Computed values

At the r²SCAN level, PdGdSbO$_6$ in P312 shows an effective mass of electrons in the (001) plane of 2.1 mₑ and an effective mass of electrons along the crystallographic c axis of 3.9 mₑ.

At the r2SCAN+rVV10 level, HgCs$_2$Sb$_4$S$_8$ in P$\bar{1}$ shows an electron effective mass along an axis tilted 5 degrees from [1$\bar{1}$0] of 0.59 mₑ, an electron effective mass along an axis tilted 17 degrees from [110] of 1.4 mₑ and an effective electron mass at 5° to the c direction of 5.8 mₑ.

At the r²SCAN level, K2Sb4O11 in C2/m shows an electron effective mass along an axis tilted 16 degrees from [101] of 0.37 mₑ, an effective electron mass in the b direction of 0.39 mₑ and an effective electron mass at 32° to the c direction of 0.47 mₑ.

At the r2SCAN+rVV10 level, Rb2Mg3Cl8 in C2/m shows an effective electron mass at 4° to the c direction of 0.49 mₑ and an effective mass of electrons in the plane perpendicular to that direction of 0.44 mₑ.

According to r2SCAN+rVV10, C$_{14}$H$_{13}$NO$_3$S in P$\bar{1}$ has an effective mass of electrons along the crystallographic a axis of 1.9 mₑ and an electron effective mass m* along a direction tilted 2° from the reciprocal axis b* of 11 mₑ.

According to r2SCAN+U, W$_2$Mn$_2$LaSr$_3$O$_{12}$ in P1 has an effective electron mass in the b direction of 1.6 mₑ and an effective mass of electrons along the crystallographic a axis of 3.2 mₑ.

According to r²SCAN, hillite (Ca$_2$Zn(PO$_4$)$_2$·2H$_2$O) has an electron effective mass along an axis tilted 12 degrees from [111] of 0.46 mₑ, an electron effective mass along an axis tilted 11 degrees from [10$\bar{1}$] of 0.47 mₑ and an electron effective mass at 18° from the b axis of 0.53 mₑ.

At the r2SCAN+rVV10 level, Hg$_2$Cr$_2$O$_8$·H$_2$O in C2/c shows an effective mass of electrons along the crystallographic a axis of 1.4 mₑ, a m$_e$* (⊥ ab) of 8.0 mₑ and an effective electron mass in the b direction of 15 mₑ.